First-principles data

Calculations on tris(acetylacetonato)iridium adsorbed on a full inhibitor layer of (dimethylamino)trimethylsilane (bound by SiMe3(NMe2) + H* → SiC3H9* + C2H7N; 2.8 per nm²) on non-crystalline SiO$_2$ with 4.1 surface OH groups per square nanometer (cell footprint 1.45 nm²) with transition-state theory on HSE06-D3(BJ)//r²SCAN+rVV10 (remark: not checked against measurements; crowded by its periodic images; one patch of a glass that a learned potential made; the slab has a lower form; with estimated vibrations) yield an E$_a$(molecular desorption, 250 °C) in the Arrhenius rate law of 0.85 eV, a log10(k$_{des}$/s⁻¹) for molecular desorption at 150 °C of 8.7, a log10(k$_{des}$/s⁻¹) for molecular desorption at 250 °C of 10.7 and a log10(k$_{des}$/s⁻¹) for molecular desorption at 350 °C of 12.0.
Calculations on (cyclopentadienyl)tris(dimethylamido)hafnium adsorbed on a full inhibitor layer of bis(dimethylamino)dimethylsilane (bound by SiMe2(NMe2)2 → SiC6H17N2* + ½ H2; 1.9 per nm²) on bare Ru(0001) (1.57 nm² cell) with transition-state theory on optB88-vdW//r²SCAN+rVV10 (remark: not checked against measurements; with estimated vibrations) yield an E$_a$(molecular desorption, 250 °C) in the Arrhenius rate law of 0.84 eV, a log10(k$_{des}$/s⁻¹) for molecular desorption at 150 °C of 9.0, a log10(k$_{des}$/s⁻¹) for molecular desorption at 250 °C of 11.0 and a log10(k$_{des}$/s⁻¹) for molecular desorption at 350 °C of 12.3.
With transition-state theory on optB88-vdW//r²SCAN+rVV10, we obtain for RuO4 adsorbed on pristine amorphous Al$_2$O$_3$ (cell footprint 1.11 nm²) (remark: not checked against measurements; one patch of a glass that a learned potential made) an E$_a$(molecular desorption, 250 °C) in the Arrhenius rate law of 1.34 eV, a log10(k$_{des}$/s⁻¹) for molecular desorption at 150 °C of 1.5, a log10(k$_{des}$/s⁻¹) for molecular desorption at 250 °C of 4.6, a log10(k$_{des}$/s⁻¹) for molecular desorption at 350 °C of 6.7 and a log10(k$_{des}$/s⁻¹) for molecular desorption at 450 °C of 8.1.
With transition-state theory on r²SCAN+rVV10, we obtain for MoCl5 adsorbed on a full inhibitor layer of trichloro(propyl)silane (bound by Si(nPr)Cl3 → SiC3H7Cl2* + Cl*; 1.7 per nm²), less one molecule per cell, on clean TiN (100) facet (cell footprint 1.78 nm²) (remark: not checked against measurements; its electronic state is in doubt; with estimated vibrations) an E$_a$(molecular desorption, 400 °C) in the Arrhenius rate law of 5.69 eV, a log10 of the attempt frequency for molecular desorption in s⁻¹ at 400 °C of 19.3, a log10(k$_{des}$/s⁻¹) for molecular desorption at 250 °C of -35.5, a log10(k$_{des}$/s⁻¹) for molecular desorption at 400 °C of -23.3 and a log10(k$_{des}$/s⁻¹) for molecular desorption at 550 °C of -15.6.
With transition-state theory on r²SCAN+rVV10, we obtain for tricarbonyl(trimethylenemethane)ruthenium adsorbed on a full inhibitor layer of 3-hexyne (bound by hexyne → C6H9* + ½ H2; 3.4 per nm²), less one molecule per cell, on clean W(110) (cell footprint 1.48 nm²) (remark: not checked against measurements; with estimated vibrations) an E$_a$(molecular desorption, 250 °C) in the Arrhenius rate law of 1.29 eV, a log10 of the attempt frequency for molecular desorption in s⁻¹ at 250 °C of 20.3, a log10(k$_{des}$/s⁻¹) for molecular desorption at 150 °C of 4.9, a log10(k$_{des}$/s⁻¹) for molecular desorption at 250 °C of 7.9 and a log10(k$_{des}$/s⁻¹) for molecular desorption at 350 °C of 9.8.
With transition-state theory on optB88-vdW//r²SCAN+rVV10, we obtain for HfCl4 adsorbed on a full inhibitor layer of acetylacetone (enol) (bound by Hacac + OH* → C5H7O2* + H2O; 3.0 per nm²), less one molecule per cell, on hydroxylated monoclinic ZrO2(-111), with 4.5 bridging OH per nm² (1.33 nm² cell) (remark: not checked against measurements; the reference layer relaxed to a lower form; with estimated vibrations) an E$_a$(molecular desorption, 250 °C) in the Arrhenius rate law of 1.88 eV, a log10(k$_{des}$/s⁻¹) for molecular desorption at 150 °C of -5.1, a log10(k$_{des}$/s⁻¹) for molecular desorption at 250 °C of -0.8 and a log10(k$_{des}$/s⁻¹) for molecular desorption at 350 °C of 2.1.
Calculations on tricarbonyl(cycloheptatriene)molybdenum adsorbed on a full inhibitor layer of butanal (bound by butanal → C4H8O*; 0.9 per nm²) on amorphous Si3N4 with 4.3 NH2 and 4.3 NH per nm² (1.16 nm² cell) with transition-state theory on HSE06-D3(BJ)//r²SCAN+rVV10 (remark: not checked against measurements; one patch of a glass that a learned potential made; the slab has a lower form; with estimated vibrations) yield an E$_a$(molecular desorption, 250 °C) in the Arrhenius rate law of 0.90 eV, a log10(k$_{des}$/s⁻¹) for molecular desorption at 150 °C of 7.2, a log10(k$_{des}$/s⁻¹) for molecular desorption at 250 °C of 9.3 and a log10(k$_{des}$/s⁻¹) for molecular desorption at 350 °C of 10.7.
Calculations on butylphosphonic acid adsorbed on non-crystalline Ta$_2$O$_5$ with 4.7 surface OH groups per square nanometer (cell footprint 1.27 nm²) with transition-state theory on rev-vdW-DF2//r²SCAN+rVV10 (remark: not checked against measurements; one patch of a glass that a learned potential made; the slab has a lower form) yield an E$_a$(molecular desorption, 250 °C) in the Arrhenius rate law of 1.97 eV, a log10(k$_{des}$/s⁻¹) for molecular desorption at 150 °C of -2.4, a log10(k$_{des}$/s⁻¹) for molecular desorption at 250 °C of 2.1, a log10(k$_{des}$/s⁻¹) for molecular desorption at 350 °C of 5.1 and a log10(k$_{des}$/s⁻¹) for molecular desorption at 450 °C of 7.3.
Calculations on trichloro(cyclopentadienyl)hafnium adsorbed on a full inhibitor layer of (dimethylamino)trimethylsilane (bound by SiMe3(NMe2) + H* → SiC3H9* + C2H7N; 2.5 per nm²) on non-crystalline HfO$_2$ with 6.7 surface OH groups per square nanometer (cell footprint 1.19 nm²) with transition-state theory on rev-vdW-DF2//r²SCAN+rVV10 (remark: not checked against measurements; one patch of a glass that a learned potential made; with estimated vibrations) yield an E$_a$(molecular desorption, 250 °C) in the Arrhenius rate law of 0.52 eV, a log10(k$_{des}$/s⁻¹) for molecular desorption at 150 °C of 11.5 and a log10(k$_{des}$/s⁻¹) for molecular desorption at 250 °C of 12.7.
Calculations on 1,2,4-triazole adsorbed on clean Cu(111) (cell footprint 0.88 nm²) with transition-state theory on rev-vdW-DF2//r²SCAN+rVV10 (remark: this method missed its lab check on desorption) yield an E$_a$(molecular desorption, 250 °C) in the Arrhenius rate law of 0.65 eV, a log10(k$_{des}$/s⁻¹) for molecular desorption at 150 °C of 8.7, a log10(k$_{des}$/s⁻¹) for molecular desorption at 250 °C of 10.2, a log10(k$_{des}$/s⁻¹) for molecular desorption at 350 °C of 11.2 and a log10(k$_{des}$/s⁻¹) for molecular desorption at 450 °C of 11.9.
With transition-state theory on ωB97M-V//r²SCAN+rVV10, we obtain for HfCl4 adsorbed on Si0.5Ge0.5(100)-(2×1), with one H on each dimer atom (1.22 nm² cell) (remark: not checked against measurements; one random arrangement of the alloy) an E$_a$(molecular desorption, 250 °C) in the Arrhenius rate law of 0.52 eV, a log10(k$_{des}$/s⁻¹) for molecular desorption at 150 °C of 10.0, a log10(k$_{des}$/s⁻¹) for molecular desorption at 250 °C of 11.2, a log10(k$_{des}$/s⁻¹) for molecular desorption at 350 °C of 12.0 and a log10(k$_{des}$/s⁻¹) for molecular desorption at 450 °C of 12.6.
Calculations on bis(ethylcyclopentadienyl)ruthenium adsorbed on NH$_2$/NH$_3$-terminated AlN(0001), with NH$_2$ on 3/4 and NH$_3$ on 1/4 of the topmost Al atoms (cell footprint 1.00 nm²) with transition-state theory on r²SCAN+rVV10 (remark: not checked against measurements; crowded by its periodic images; the polar slab has an unscreened field) yield an E$_a$(molecular desorption, 250 °C) in the Arrhenius rate law of 0.71 eV, a log10 of the attempt frequency for molecular desorption in s⁻¹ at 250 °C of 17.3, a log10(k$_{des}$/s⁻¹) for molecular desorption at 150 °C of 8.9, a log10(k$_{des}$/s⁻¹) for molecular desorption at 250 °C of 10.5, a log10(k$_{des}$/s⁻¹) for molecular desorption at 350 °C of 11.6 and a log10(k$_{des}$/s⁻¹) for molecular desorption at 450 °C of 12.3.
Calculations on MoCl5 adsorbed on a full inhibitor layer of acetone (bound by acetone → C3H5O* + ½ H2; 4.6 per nm²) on clean Mo(110) (cell footprint 1.54 nm²) with transition-state theory on r²SCAN+rVV10 (remark: not checked against measurements; each molecule is taken to wait as the bound ion; the adsorbed precursor is ionized, so this holds only at about one per cell; with estimated vibrations) yield an E$_a$(molecular desorption, 400 °C) in the Arrhenius rate law of 1.74 eV, a log10 of the attempt frequency for molecular desorption in s⁻¹ at 400 °C of 16.8, a log10(k$_{des}$/s⁻¹) for molecular desorption at 250 °C of 0.1, a log10(k$_{des}$/s⁻¹) for molecular desorption at 400 °C of 3.8 and a log10(k$_{des}$/s⁻¹) for molecular desorption at 550 °C of 6.2.